Within RPBE//rev-vdW-DF2, the reaction CH2CCHC(CH2)OH* → CH2CCHC(CH2)O* + H* on Sc/Si-terminated ScSi(010) (axes c < a < b) (remark: not checked against measurements) is found to have a reaction energy with each species adsorbed separately of -1.09 eV.

Within HSE06 on r2SCAN geometries, a Zn atom (bonded to 4 O; 3.03 Å from the defect) at an O vacancy holding one H (charge +1; as H on metal; the missing O was bonded to 3 In and 1 Ga; nearest metals In at 1.9 Å, In at 2.5 Å, In at 2.6 Å, Ga at 2.7 Å and Zn at 3.0 Å) in amorphous In-Ga-Zn oxide (In:Ga:Zn = 1:2:1) (remark: such values missed their lab check; a learned potential made the glass; includes a lasting rearrangement of the glass) is found to have a ⁶⁷Zn quadrupole coupling constant (C_Q) of 15.3 MHz.

An In atom (neighbours O at 2.09, 2.10, 2.12, 2.16 and 2.24 Å; nearest metal In at 3.16 Å; 5.02 Å from the defect) at an O vacancy holding one H (charge 0; as H on metal; the missing O was bonded to 2 In and 1 Ga; nearest metals In at 1.9 Å, In at 2.0 Å, Ga at 2.7 Å, In at 3.4 Å and In at 3.6 Å) in amorphous In-Ga oxide (In:Ga = 2:1) was studied in HSE06 on r2SCAN geometries (remark: not checked against measurements; a learned potential made the glass; it may ionize in a larger cell; this method's Ga and In couplings were 30 to 70% too small in two measured radicals; the isotropic part lacks core polarization; this form is never the stable one in HSE06), where its isotropic hyperfine constant A_iso of ¹¹⁵In equals 112 MHz, its smallest-magnitude principal value of the ¹¹⁵In hyperfine tensor equals 108 MHz, its ¹¹⁵In A-tensor principal value (middle by absolute value) equals 109 MHz and its largest-magnitude principal value of the ¹¹⁵In hyperfine tensor equals 119 MHz.

the gas-phase reaction TeH(NiPr2) → TeH + NiPr2 was studied in PBE0-D3(BJ) (remark: not checked against measurements; spin-orbit coupling is treated only roughly), where its bond dissociation enthalpy (BDE) at 298 K equals 155.2 kJ mol⁻¹ and its reaction entropy at 298 K and 1 bar equals 165 J/(mol K).

atomic O adsorbed on β-Si3N4(0001) with 6.0 F and 6.0 NH per nm² (coverage 0.67 per nm²) was studied in r2SCAN+rVV10 (remark: a bond of the surface opens), where its d_min(O_ads-Si_surf) equals 1.64 angstrom and its d_min(O_ads-N_surf) equals 1.44 angstrom.

A Hᵢ-Si_Hf pair in baddeleyite-type HfO₂ (charge 0, spin 1/2, about C1 symmetry, nucleus: O with 1 H at 1.00 Å and 3 Hf at 2.16 to 2.23 Å, 2.89 Å from the atom with the most spin) was studied in DFT-HSE06 (remark: this charge is never the stable one), where its isotropic ¹⁷O HFCC equals -70.3 MHz, its ¹⁷O axial hyperfine parameter b with A∥ = a + 2b equals -15.4 MHz, its eQV_zz/h at the ¹⁷O nucleus equals -5.50 MHz, its η_EFG equals 0.03, its net spin within the atom's Voronoi cell equals 0.086 electrons and its Ns↑ − Ns↓ in the atom's PAW sphere equals 0.008 electrons.

Bis(ethylcyclopentadienyl)ruthenium adsorbed on Cu (111), bare (0.88 nm² cell) was studied in RPBE//r2SCAN+rVV10 (remark: not checked against measurements), where its molecular adsorption energy (negative if bound) equals 0.53 eV.

Within DFT-r2SCAN, Fᵢ in tetragonal rutile SnO₂ (in the lowest form on its migration path) (remark: not checked against measurements) is found to have a minimum eigenvalue of the elastic dipole tensor P(q = -1), electron chemical potential at the VBM (positive for a defect that expands the host) of 1.2 eV, an intermediate principal component of the defect elastic dipole in charge state -1, Fermi energy at the valence-band maximum, positive for a defect that expands the host of 2.7 eV and an elastic dipole tensor, max. principal value (q = -1, EF at VBM, > 0 for expansion) of 5.0 eV.

lanthanum-doped wurtzite AlN (16.7% of cation sites) ((0001) film at -2% biaxial strain, one quasi-random Al40La8N48 cell, lowest unconstrained path found for polarization reversal in 48 formula units) was studied in r2SCAN+rVV10 (remark: not checked against measurements), where its polarisation switching barrier equals 42.1 meV per formula unit.

the entrance-channel complex of the gas-phase SiCl(CH₃)₃ + BH₃ → SiHCl(CH₃)₂ + BH₂CH₃ exchange reaction (singlet) was studied in ωB97X-D3(BJ), where its ΔS(298 K, 1 bar) relative to separated reactants equals -117.2 J/(mol K), its length of the extra chlorine-boron bond connecting the two reaction partners equals 2.23 angstrom, its Mayer bond index of the additional Cl–B bond joining the two reactants equals 0.42 and its Hirshfeld charge of the first reactant fragment equals 0.27 e.

Within DD-r2SCAN, Mo_Zn in ZnO (in its lowest form at each charge) (remark: not checked against measurements) is found to have a charge-state +2 relaxation volume, Fermi level pinned to the valence band edge of 11.2 Å³, a charge-state +2 relaxation volume, Fermi level pinned to the conduction band edge of 16.1 Å³, a rate of change of the formation energy with equibiaxial tensile strain in (001), charge +2, Fermi level at the top of the valence band of -204 meV/% and a first derivative of the defect formation energy with respect to tensile strain, [100] uniaxial stress, q = +2, Fermi level pinned at the top of the valence band of -56 meV/%.

Within DFT-HSE06, As_N in GaN (charge +1, spin 1/2, about C1 symmetry, nucleus: Ga with 3 N at 1.92 to 1.93 Å and 1 As at 2.28 Å, 2.28 Å from the atom with the most spin) (remark: the isotropic part lacks core polarization) is found to have a gallium-69 hyperfine parameter along the principal axis of weakest coupling of -50.4 MHz, a gallium-69 hyperfine parameter along the principal axis of second-strongest coupling of -53.9 MHz and a ⁶⁹Ga A-tensor eigenvalue of largest magnitude of -55.7 MHz.

A C atom (in C8H13HfO; bonded to H, 2 C and Hf; one of 4 alike) of the adsorbed product of the step O-H* + Hf(MeCp)2Me(OMe) → O-Hf(MeCp)Me(OMe)* + MeCpH on α-cristobalite SiO2(101) with 4.9 single silanols per nm² (coverage 0.61 per nm²) was studied in HSE06 ΔSCF on r2SCAN+rVV10 geometries (remark: its lab check passed, but had no case like this; the product may have lower forms), where its C 1s core-level binding energy (CLBE, from the surface's pre-adsorption vacuum level, aligned to one measured peak) equals 290.16 eV.

Within RPBE//r2SCAN+rVV10, the reaction Ni* + 2 Hacac(g) → Ni vacancy holding 2 H + Ni(acac)2(g) at a top Ni atom (originally bonded to 5 O) on bare NiO(100) (1.38 nm² cell) (remark: r2SCAN+rVV10 missed its lab check on which materials etch; another spin state is close in energy) is found to have an overall reaction energy, normalized per atom removed of -0.39 eV.

Within DFT-r2SCAN, a Ga atom (bonded to 4 O and 1 H; to 4 O without the defect; 1.83 Å from the defect) at interstitial H (charge -1; as H on metal; nearest metals Zn at 1.6 Å, Ga at 1.8 Å, In at 3.0 Å, In at 3.2 Å and Zn at 3.3 Å) in amorphous mixed oxide of indium, gallium and zinc in the atomic proportions 2:1:1 (remark: such values missed their lab check; a learned potential made the glass; usually not the lowest form at this charge) is found to have a ⁷¹Ga quadrupole coupling C_Q (eQV_zz/h) of 24.2 MHz and a quadrupolar asymmetry of 0.74.

La_B in zinc-blende BP (space group F4̄3m) was studied in r2SCAN with HSE06 band edges (remark: not converged with the cell's size; unreliable, as a larger cell changes the relaxation energy greatly), where its average phonon energy ⟨ħω⟩ for electron trapping at a defect of charge +1 equals 49 meV.

SiI₂N(CH₃)₂(ads) → N(CH₃)₂(ads) + SiI₂(ads) on TaSi₂(101̄2) with Si termination was studied in harmonic transition-state theory on optB88-vdW//rev-vdW-DF2 (remark: the same calculation in rev-vdW-DF2 missed its lab check on barriers), where its log10 k_fwd (s⁻¹) at 200 °C equals 7.1, its log10 k_fwd (s⁻¹) at 300 °C equals 8.2, its log10 k_fwd (s⁻¹) at 400 °C equals 8.9 and its log10 of the reverse rate constant in s⁻¹ at 300 °C, per site at unit coverages equals 8.4.

Within a collision-limit estimate on CCSD(T)//PBE0-D3(BJ), the gas-phase reaction Zr(OMe)3(SMe) → Zr(OMe)3 + SMe (remark: not checked against measurements) is found to have a log10 of the upper-bound first-order rate constant (s⁻¹) in the high-pressure limit at 200 °C of -19.7, a log10 of the upper-bound first-order rate constant (s⁻¹) in the high-pressure limit at 300 °C of -12.8 and a log10 of the upper-bound first-order rate constant (s⁻¹) in the high-pressure limit at 400 °C of -8.0.

Within optB88-vdW//rev-vdW-DF2, dissociation of adsorbed SiH₂Cl into SiH₂* and Cl* on Si-terminated Mo₃Si(110) (remark: not checked against measurements) is found to have a reaction energy with each species adsorbed separately of -0.04 eV.

The reaction GeH4(g) + Cl* → H* + GeH3Cl(g) (exchange with a surface group; the two bonds swap partners) at a surface Ge atom on Cl-passivated Ge(001)-(2×1) (2.56 nm² cell) was studied in r2SCAN+rVV10, where its zero-point correction to Ea from the adsorbed state equals -0.03 eV, its zero-point vibrational energy (ZPVE) correction to the TS energy, relative to the separated reactants equals 0.00 eV, its ZPE shift of the initial-state adsorption energy (before reaction) equals 0.03 eV and its ΔZPE of reaction (separated reactants → separated products) equals 0.02 eV.

Within ωB97X-D3(BJ), gaseous BMe2(PH3)⁺ (singlet, cation of: dimethyl(phosphine)boron) is found to have an energy of zero-point vibrations of 2.848 eV.

Within DFT-r2SCAN, an ordered alloy with C substituting for 1 of 8 Si atoms in Si (space group Fd3̄m) (neutral Si7C cell of symmetry P-43m, in tension along [111], other stresses relaxed) is found to have an energy relative to the unstrained structure at 12.5% tensile strain of 155.5 meV/atom, an energy relative to the unstrained structure at 13.1% tensile strain of 167.8 meV/atom, an energy relative to the unstrained structure at 13.8% tensile strain of 179.7 meV/atom and an energy relative to the unstrained structure at 15% tensile strain of 202.2 meV/atom.

Ti2AlC MAX phase (space group P63/mmc) ((10-11) top surface, current along [-12-10], single crystal with fully diffuse surfaces) was studied in r2SCAN + a Boltzmann size-effect model (remark: not checked against measurements; its bulk resistivity comes from a calculation that missed its lab check), where its film resistivity ρ at t = 5 nm, T = 295 K equals 23.5 uOhm cm, its film resistivity ρ at t = 10 nm, T = 295 K equals 15.8 uOhm cm and its film resistivity ρ at t = 20 nm, T = 295 K equals 11.8 uOhm cm.

Within rev-vdW-DF2, an adlayer of MoCp on Mo/Si-terminated tetragonal MoSi2(110) (1.25 nm² cell) is found to have a work function at a coverage of 5.6 per nm² of 3.63 eV and an average Bader charge per adsorbate at a coverage of 5.6 nm⁻² of 0.01 e.

CaGaN (space group P4/nmm) (r2SCAN structure) was studied in DFT-HSE06, where its average carrier speed at the Fermi level equals 10.6 ×10⁵ m/s.

the aqueous equilibrium [Pd(H2O)4]²⁺ + C2O4²⁻ ⇌ [Pd(C2O4)(H2O)2] + 2 H2O (ligand, in any protonation state: oxalate) was studied in DLPNO-CCSD(T)/CBS//B3LYP-D4 plus ωB97M-V/SMD solvation with no outer waters (remark: the same calculation in ωB97M-V/SMD missed its lab check; the method's mean absolute error on like measurements is 9.5 log units), where its decadic logarithm of the complexation constant at 25 °C equals 28.3.

Sn_Ti in anatase TiO₂ (space group I4₁/amd) (charge 0, atom: Ti with 6 O at 1.90 to 2.01 Å, 3.8 Å from the defect) was studied in DFT-r2SCAN, where its ground-state q_Bader(Ti) equals 2.33 e and its change in Ti Bader charge relative to the perfect crystal equals 0.00 e.

Within r2SCAN with a full core hole, an O atom (neighbours Ga at 1.88 Å (which has 4 O), Ga at 1.93 Å (5 O), Zn at 1.93 Å (4 O)) in amorphous In-Ga-Zn oxide (In:Ga:Zn = 1:3:2) (defect-free, quenched sample 1, 1 eV broadening, energy scale calibrated to ZnO's measured peak) (remark: not checked against measurements; a learned potential made the glass) is found to have an O K-edge peak absorption cross section (single peak) of 1.45 Mb.

An O atom (bonded to 1 In, 2 Ga and 1 Zn; 3.01 Å from the defect) at interstitial H (charge +1; as a hydroxyl; nearest metals Ga at 2.4 Å, Ga at 2.7 Å, Zn at 2.7 Å, Ga at 2.8 Å and Ga at 3.2 Å) in amorphous form of InGaZnO₄ was studied in HSE06 on r2SCAN geometries (remark: such values missed their lab check; a learned potential made the glass; includes a lasting rearrangement of the glass), where its ¹⁷O QCC (C_Q) equals -2.87 MHz.

Within RPBE//rev-vdW-DF2, the surface reaction H₂O_ads → OH_ads + H_ads on Ir(111) with 9.7 × 10¹⁴ cm⁻² of preadsorbed O (1.03 nm² cell) (remark: the layer rearranges into a higher form than its reference, and a lower one may exist; the search may have missed a lower arrangement of the layer; the reactant is unbound in this method, so this means little) is found to have an Ea from the adsorbed reactant of 1.35 eV.

Within rev-vdW-DF2 on r2SCAN+rVV10 geometries, the reaction Si-CH3 + NH3 → Si-NH2 + CH4 of one molecule with one Si-CH3 bond in porous organosilicate glass (SiCOH) with two methyl groups to three Si (modelled as Si27C18O45H54) (at one 1.84 Å bond picked for a low transition state, with the attacked Si bonded to 3 O and 1 C, and the leaving C to 3 H and 1 Si at angles of 109°, 112° and 112° to the bond) (remark: barely checked against measurements; the glass is a bond-switching model; probably about 0.2 eV too low, to judge by coupled cluster on molecules) is found to have a ΔE‡ (relative to the separated gas molecule and glass) of 1.91 eV and a ΔE‡ relative to the molecule's lowest minimum beside the bond of 2.16 eV.

Within ωB97X-D3(BJ), gaseous GeCpCl3⁻ (doublet, anion of: trichloro(cyclopentadienyl)germane) is found to have a lowest Hirshfeld spin population among the chlorine atoms of 0.07 and a highest Cl Hirshfeld spin population of 0.21.